Simulation summary

crystal; symmetry; case; method; net spin magnetisation per cell [Bohr magnetons]; maximum spin magnetic moment on a single atom [Bohr magnetons]
ScInAl2O6; R3; neutral scandium vacancy defect, 40-atom cell; DFT-PBE; 3; 0.272
Rb3Cr2Cl9; P63/mmc; neutral interstitial chromium, 28-atom cell; PBEsol+U; 18; 3.915